DFT results

| crystal | case | theory | remark | result |
|---|---|---|---|---|
| aqueous cleavage of the Si-H bond of Si(AsH2)(SiH3)(OH)-H (a cluster model of silicon with arsenic) by F⁻ | 3 additional explicit H₂O, etchant at 1 mol L⁻¹, alternative pathway (associative) rather than the lowest found | ωB97M-V/SMD//B3LYP-D4 | this method missed its lab check | Gibbs energy of activation at 25 °C taken as the largest increase from the reactants or any preceding minimum 91.7 kJ mol⁻¹ |
| the aqueous cleavage of the Si-F bond of Si(OSiH3)2(OH)-F (a cluster model of fluorinated SiO2) by acid hydrolysis with H3O⁺ | 3 further explicit waters, etchant at 1 mol/L, associative path | r2SCAN-D4/SMD//B3LYP-D4 | this method missed its lab check; probably too high, as the hydronium must stay beside the bond | Gibbs energy of activation at 25 °C taken as the largest increase from the reactants or any preceding minimum 86.6 kJ mol⁻¹; log10 of the per-bond transition state theory rate in s⁻¹ at 25 °C in 1 M etchant -2.4 |
| aqueous oxidation of the Si-Si bond of SiH2(OH)-SiH2BH3⁻ (a cluster model of boron-doped silicon) by H2O2 | 3 additional explicit waters, etchant concentration 1 mol L⁻¹, via a stepwise oxidation mechanism, not the lowest route located | ωB97M-V/C-PCM//B3LYP-D4 | this method missed its lab check | Gibbs energy of activation at 25 °C taken as the largest increase from the reactants or any preceding minimum 122.5 kJ mol⁻¹ |
| the aqueous oxidation of the Si-Si bond of Si(SiH3)F2-SiH3 (a cluster model of silicon) by H2SO5 | 3 further explicit waters, etchant at 1 mol/L, its parts already together, an alternative to the lowest path found, one-step oxidation | r2SCAN-D4/SMD//B3LYP-D4 | this method missed its lab check; a structure keeps a stray imaginary mode | Gibbs energy of activation at 25 °C taken as the largest increase from the reactants or any preceding minimum 40.6 kJ mol⁻¹ |
| aqueous oxidation of the Si-Si bond of SiH(SiH3)2-SiH3 (a cluster model of silicon) by peracetic acid with HF | 3 extra explicit H2O, preassociated etchant at 1 mol/L, concerted oxidation | r2SCAN-D4/SMD//B3LYP-D4 | this method missed its lab check | Gibbs energy of activation at 25 °C taken as the largest increase from the reactants or any preceding minimum 81.5 kJ mol⁻¹; common logarithm of the transition-state theory (TST) rate per bond per second with 1 molar pre-associated etchant at 25 °C -1.5 |
| InCl2(H2O)-SbH2 + Br2 reaction in water (In–Sb bond oxidation, cluster model of InSb) | 3 additional explicit waters, etchant concentration 1 mol L⁻¹, via a stepwise oxidation mechanism, not the lowest route located | ωB97M-V/C-PCM//B3LYP-D4 | this method missed its lab check; rough, as a constrained structure stands in for a saddle; the vibrations don't confirm a saddle; the metal has fewer neighbors than in many solids, so may react far more easily than its film; the metal may hold too few waters; ωB97M-V's barriers on metals are below measured ones | Gibbs energy of activation at 25 °C taken as the largest increase from the reactants or any preceding minimum 55.2 kJ mol⁻¹ |
| the aqueous cleavage of the Si-Si bond of Si(SiH3)(OH)2-SiH3 (a cluster model of silicon) by HCl | 3 further explicit waters, etchant at 1 mol/L, its parts already together, direct path with no adduct | ωB97M-V/C-PCM//B3LYP-D4 | this method missed its lab check | Gibbs energy of activation at 25 °C taken as the largest increase from the reactants or any preceding minimum 112.9 kJ mol⁻¹; common logarithm of the transition-state theory (TST) rate per bond per second with 1 molar pre-associated etchant at 25 °C -7.0 |
| the aqueous cleavage of the Si-Cl bond of Si(SiH3)3-Cl (a cluster model of silicon after a halogen's etch) by acid hydrolysis with H3O⁺ | 3 further explicit waters, etchant at 1 mol/L, associative path | r2SCAN-D4/SMD//B3LYP-D4 | this method missed its lab check; probably too high, as the hydronium must stay beside the bond | Gibbs energy of activation at 25 °C taken as the largest increase from the reactants or any preceding minimum 75.0 kJ mol⁻¹; log10 of the per-bond transition state theory rate in s⁻¹ at 25 °C in 1 M etchant -0.3 |
| the aqueous cleavage of the Ge-N bond of Ge(OH)3-NHGe(OH)3 (a cluster model of the oxidised surface of a nitride of Ge) by H2O2 (keeping its O-O bond) | 3 further explicit waters, etchant at 1 mol/L, associative path | PBE0-D3(BJ)/SMD//B3LYP-D4 | this method missed its lab check | Gibbs energy of activation at 25 °C taken as the largest increase from the reactants or any preceding minimum 50.6 kJ mol⁻¹; log10 of the per-bond transition state theory rate in s⁻¹ at 25 °C in 1 M etchant 3.9 |
| the aqueous cleavage of the Ge-O bond of Ge(OH)F2-OGe(OH)3 (a cluster model of GeO2) by HF | 3 further explicit waters, etchant at 1 mol/L, an alternative to the lowest path found, associative path | ωB97M-V/C-PCM//B3LYP-D4 | this method missed its lab check | Gibbs energy of activation at 25 °C taken as the largest increase from the reactants or any preceding minimum 55.4 kJ mol⁻¹ |
| aqueous cleavage of the Si-O bond of Si(OPO(OH)2)(OSiH3)2-OSiH3 (a cluster model of SiO2) by H3PO4 | with 3 extra explicit water molecules and 1 M etchant, via an associative route | LC-ωPBE-D3(BJ)/SMD//B3LYP-D4 | this method missed its lab check | Gibbs energy of activation at 25 °C taken as the largest increase from the reactants or any preceding minimum 43.4 kJ mol⁻¹; log10 of the per-bond transition state theory rate in s⁻¹ at 25 °C in 1 M etchant 5.2 |
| aqueous cleavage of the Si-O bond of SiF3-OAs(OH)2 (a cluster model of arsenic-doped oxide) by water (helped by H3PO4) | with 3 extra explicit water molecules and 1 M etchant, via an associative route | ωB97M-V/SMD//B3LYP-D4 | this method missed its lab check | Gibbs energy of activation at 25 °C taken as the largest increase from the reactants or any preceding minimum 40.0 kJ mol⁻¹; log10 of the per-bond transition state theory rate in s⁻¹ at 25 °C in 1 M etchant 5.8; base-10 logarithm of the second-order rate constant per bond in L/(mol·s) from the Eyring equation at 25 °C and infinite dilution 5.8 |
| Si–N bond cleavage by aqueous OH⁻ in the silicon nitride cluster model Si(NHSiH3)F2-NHSiH3 | with 3 extra explicit water molecules and 1 M etchant, via an associative route | r2SCAN-D4/SMD//B3LYP-D4 | this method missed its lab check; ωB97M-V's Si-N barriers are far below those from measured etch rates | Gibbs energy of activation at 25 °C taken as the largest increase from the reactants or any preceding minimum 43.4 kJ mol⁻¹; log10 of the per-bond transition state theory rate in s⁻¹ at 25 °C in 1 M etchant 5.2 |
| Si(SiH3)3-SiH3 + CH3CO3H reaction (aqueous Si-Si oxidation, cluster model of Si) | one-step oxidation, [etchant] = 1 M, 3 extra explicit H2O | PBE0-D3(BJ)/SMD//B3LYP-D4 | this method missed its lab check | Gibbs energy of activation at 25 °C taken as the largest increase from the reactants or any preceding minimum 96.6 kJ mol⁻¹; log10 of the per-bond transition state theory rate in s⁻¹ at 25 °C in 1 M etchant -4.1 |
| aqueous cleavage of the Si-O bond of Si(CH2CH2CF3)(OH)2-OSiH3 (a cluster model of a low-k film or a silane's monolayer) by F⁻ | with 3 extra explicit water molecules and 1 M etchant, via an associative route | PBE0-D3(BJ)/SMD//B3LYP-D4 | this method missed its lab check | Gibbs energy of activation at 25 °C taken as the largest increase from the reactants or any preceding minimum 68.7 kJ mol⁻¹; log10 of the per-bond transition state theory rate in s⁻¹ at 25 °C in 1 M etchant 0.8 |
| H2PO4⁻-promoted hydrolytic scission of the Si–N bond of the Si3N4 model cluster Si(NH2)3-NHSiH3 in water | 3 additional explicit H₂O, etchant at 1 mol L⁻¹, alternative pathway (associative) rather than the lowest found | LC-ωPBE-D3(BJ)/SMD//B3LYP-D4 | this method missed its lab check; ωB97M-V's Si-N barriers are far below those from measured etch rates | Gibbs energy of activation at 25 °C taken as the largest increase from the reactants or any preceding minimum 40.0 kJ mol⁻¹ |
| the aqueous cleavage of the Al-O bond of Al(OH)F(H2O)-OAl(OH)2(H2O) (a cluster model of Al2O3) by H3PO4 | 3 further explicit waters, etchant at 1 mol/L, a path on which the metal first binds the new group | ωB97M-V/C-PCM//B3LYP-D4 | this method missed its lab check; the metal has fewer neighbors than in many solids, so may react far more easily than its film; the metal may hold too few waters; ωB97M-V's barriers on metals are below measured ones; forms with a further bridge, which can be much lower, were left out | Gibbs energy of activation at 25 °C taken as the largest increase from the reactants or any preceding minimum 45.5 kJ mol⁻¹; log10 of the per-bond transition state theory rate in s⁻¹ at 25 °C in 1 M etchant 4.8 |
| the aqueous oxidation of the Si-H bond of Si(OSiH3)(SiH3)(OH)-H (a cluster model of silicon with oxygen) by H2O2 | 3 further explicit waters, etchant at 1 mol/L, an alternative to the lowest path found, multistep oxidation | PBE0-D3(BJ)/SMD//B3LYP-D4 | this method missed its lab check | Gibbs energy of activation at 25 °C taken as the largest increase from the reactants or any preceding minimum 105.3 kJ mol⁻¹ |
| Si–N bond rupture upon HF attack on the silicon nitride model compound SiF3-NH2 in aqueous media | 3 additional explicit H₂O, etchant at 1 mol L⁻¹, alternative pathway (associative) rather than the lowest found | PBE0-D3(BJ)/SMD//B3LYP-D4 | this method missed its lab check; a structure keeps a stray imaginary mode; ωB97M-V's Si-N barriers are far below those from measured etch rates | Gibbs energy of activation at 25 °C taken as the largest increase from the reactants or any preceding minimum 71.6 kJ mol⁻¹ |
| OH⁻ attack on a Si(OH)2F-OSi(OH)3 cluster representing SiO2 with Si–O bond rupture in aqueous medium | with 3 extra explicit water molecules and 1 M etchant, via an associative route | ωB97M-V/SMD//B3LYP-D4 | this method missed its lab check | Gibbs energy of activation at 25 °C taken as the largest increase from the reactants or any preceding minimum 41.1 kJ mol⁻¹; log10 of the per-bond transition state theory rate in s⁻¹ at 25 °C in 1 M etchant 5.6 |
| aqueous oxidation of the Si-Si bond of Si(SiH3)(OH)2-SiH3 (a cluster model of silicon) by peracetic acid with HF | 3 further explicit waters, etchant at 1 mol/L, its parts already together, an alternative to the lowest path found, multistep oxidation | PBE0-D3(BJ)/SMD//B3LYP-D4 | this method missed its lab check | Gibbs energy of activation at 25 °C taken as the largest increase from the reactants or any preceding minimum 65.5 kJ mol⁻¹ |
| the aqueous cleavage of the Si-O bond of Si(CH=CH2)(OH)2-OSiH3 (a cluster model of a low-k film or a silane's monolayer) by water | 3 further explicit waters, in pure water, associative path | LC-ωPBE-D3(BJ)/SMD//B3LYP-D4 | this method missed its lab check | Gibbs energy of activation at 25 °C taken as the largest increase from the reactants or any preceding minimum 99.4 kJ mol⁻¹; log10 of the pseudo-first-order Eyring rate constant per bond in s⁻¹ at 25 °C in pure water -4.6 |
| aqueous cleavage of the Sn-O bond of Sn(CH3)(OH)2-OSn(OH)2CH3 (a cluster model of a tin-oxo resist) by HF with H3O⁺ | with 3 extra waters treated explicitly, 1 mol L⁻¹ preassembled etchant, metal first coordinates the incoming group | r2SCAN-D4/SMD//B3LYP-D4 | this method missed its lab check; the metal has fewer neighbors than in many solids, so may react far more easily than its film; the metal may hold too few waters; ωB97M-V's barriers on metals are below measured ones; forms with a further bridge, which can be much lower, were left out | Gibbs energy of activation at 25 °C taken as the largest increase from the reactants or any preceding minimum 43.7 kJ mol⁻¹; common logarithm of the transition-state theory (TST) rate per bond per second with 1 molar pre-associated etchant at 25 °C 5.1 |
| aqueous cleavage of the Al-O bond of [Al(H2O)5-OH2]³⁺ by water | solvent exchange reaction in pure water, 3 more waters included explicitly | ωB97M-V/C-PCM//B3LYP-D4 | this method missed its lab check; continuum solvation is poor at so high a charge; ωB97M-V's barriers on metals are below measured ones | Gibbs energy of activation at 25 °C taken as the largest increase from the reactants or any preceding minimum 54.9 kJ mol⁻¹; log10 of the pseudo-first-order Eyring rate constant per bond in s⁻¹ at 25 °C in pure water 3.2 |